Computed values

Compound  Space group  System  Theory  Remark  Cleavage energy [J/m²]
β-InSe  -  nanosheet, 1 layer  r²SCAN+D3(BJ)-ATM  -  0.2
1T-HfS2  P-3m1  sheet, 4 layers  PBE+D3(BJ)  -  0.4
1T-PtSe2  P-3m1  sheet, 4 layers  PBE+D3(BJ)  -  0.7
ScInSe3  P3m1  sheet, 3 layers  PBE+D3(BJ)  -  0.6
C  R3̄m  nanosheet, 5 layers  PBE+D2  -  0.4
brucite (MgH₂O₂)  -  nanosheet, 3 layers  SevenNet-0+D3(BJ) (machine-learned potential)  -  0.5
In₃Se₂S  Cm  nanosheet, 2 layers  PBEsol+D3  -  0.4
3R-MoTe₂  -  nanosheet, 2 layers  r²SCAN+rVV10  -  0.4
CdCl₂  R3̄m  nanosheet, 3 layers  LDA  -  0.2
TiSSe  P3m1  nanosheet, 3 layers  PBE+D3(BJ)  -  0.6
BiSbSTe2  R3m  sheet, 3 layers  PBE+D3(BJ)  -  0.6
WSSe  P3̄m1  nanosheet, 3 layers  PBE  doubtful: it includes the strain energy of another functional's geometry  -0.1
Ga₂TeSe  P3m1  nanosheet, 1 layer  PBEsol+D3(BJ)  -  0.5
Ga₂SeS  P6₃mc  nanosheet, 1 layer  SevenNet-0+D3(BJ) (machine-learned potential)  -  0.3
MoSeTe  P3̄m1  nanosheet, 2 layers  r²SCAN+D3(BJ)  -  0.5
ZrHf₃S₅Se₃  Pm  nanosheet, 2 layers  r²SCAN+D3(BJ)  -  0.3
GaInSe₃  R3m  nanosheet, 2 layers  PBE+D3(BJ)  -  0.4
Sn₂MgO₃  C2/m  nanosheet, 2 layers  PBE+D3(BJ)  -  0.4
3R-MoSe2  R3m  sheet, 1 layer  LDA  -  0.3
MoCrW₂O₁₂  Cm  nanosheet, 1 layer  r²SCAN+rVV10  -  0.4
NiPS3  C2/m  sheet, 1 layer  PBE+D3(BJ)  not the ground state  0.4
SnO  Pmn2₁  nanosheet, 1 layer  PBE+D3(BJ)  -  0.4
GaInSe₂  R3m  nanosheet, 2 layers  LDA  -  0.2
WSTe  R3m  nanosheet, 3 layers  PET-MAD-S 1.6+D3(BJ) (machine-learned potential)  -  0.5